Computed values

ZnPt2Si2 (C2/m, monoclinic) | DFT (LDA) (remark: doubtful: it includes the strain energy of another functional's geometry) | energy of formation: -0.52 eV per atom
Ni2Pt2Fe (R3m, rhombohedral) | r²SCAN+rVV10 (remark: doubtful: it includes the strain energy of another functional's geometry) | energy of formation: -0.09 eV per atom
GaPd2La (R-3m, rhombohedral) | r²SCAN+SOC (remark: doubtful: it includes the strain energy of another functional's geometry) | energy of formation: -0.87 eV per atom
MnCoPtGa (F-43m) | MS1 (remark: doubtful: it includes the strain energy of another functional's geometry) | energy of formation: -0.63 eV per atom
HfTe4 (P4/mcc, tetragonal) | DFT-r2SCAN | energy of formation: -0.58 eV per atom
Ga5As3Sb2 (I-4m2, tetragonal) | DFT-HSE06 | energy of formation: -0.34 eV per atom
In5NiRh4 (P4/mmm, tetragonal) | r²SCAN+rVV10 | energy of formation: -0.45 eV per atom
Hf2TaNi (P4/mmm) | DFT-PBEsol | energy of formation: -0.17 eV per atom
Mo4W2Nb3 (P-3m1, trigonal) | DFT-r2SCAN | energy of formation: -0.10 eV per atom
Cd5S2Se3 (I-4m2) | DFT-r2SCAN | energy of formation: -0.78 eV per atom
Ga5InNP4As (R3, rhombohedral) | r²SCAN+D3(BJ)-ATM | energy of formation: -0.41 eV per atom
Y2Si3Ge3 (C2/m, monoclinic) | r²SCAN+SOC (remark: doubtful: it includes the strain energy of another functional's geometry) | energy of formation: -0.41 eV per atom